| crystal | symmetry | theory | result |
|---|---|---|---|
| orthorhombic Y3Ge5 (135) | - | DFT (r2SCAN) | γ_surf 0.90 J/m² |
| Y4HfN5 | I4/m | DFT (r2SCAN) | average volume per atom 13.9 Å³/atom |